DFT results

homogeneous gas-phase protolytic reaction between SiH₃CH₃ and H₂ producing SiH₄ and CH₄ / ωB97X-D3(BJ) / length of the reacting Si–C bond in the first reactant: 1.87 Å / BO_Mayer(Si–C) of the reacting bond in reactant 1: 1.10 / Hirshfeld charge of Si in the first reactant: 0.31 e / interatomic distance of the second reactant's H–H bond involved in the reaction: 0.76 Å / H-H Mayer bond order (reacting bond, second reactant): 1.00
pre-reactive complex for the protonolysis reaction SiH(CH₃)(OH)₂ + H₂O → SiH(OH)₃ + CH₄ in the gas phase, singlet / ωB97X-D3(BJ) / interatomic distance R(Si-C) for the bond cleaved during the reaction: 1.85 Å / Mayer bond order for the silicon–carbon bond that undergoes cleavage in the reaction: 1.14 / interatomic distance R(H-O) for the bond cleaved during the reaction: 0.97 Å / Mayer bond order for the hydrogen–oxygen bond that undergoes cleavage in the reaction: 0.97 / silicon–oxygen distance for the bond that the reaction forms: 3.24 Å / MBO(Si–O) for the bond formed during the reaction: 0.04
vapor-phase ligand metathesis of SiHCl(CH₃)₂ with AlH₃ giving SiH₂ClCH₃ and AlH₂(CH₃) / ωB97X-D3(BJ) / length of the reacting Si–C bond in the first reactant: 1.86 Å / BO_Mayer(Si–C) of the reacting bond in reactant 1: 1.13 / Hirshfeld charge of Si in the first reactant: 0.37 e / second reactant's reacting Al–H bond length: 1.59 Å / Al–H Mayer bond order in the second reactant (reacting bond): 0.95 / Hirshfeld partial charge on the Al atom of the second reactant: 0.49 e
transition state of the gas-phase ligand exchange Pt(MeCp)(CH3)3 + SiCl4 → Pt(MeCp)(CH3)2Cl + SiCl3CH3, singlet path / ωB97X-D3(BJ) / bond-forming Si···C distance: 1.88 Å / forming-bond Si-C Mayer BO: 1.06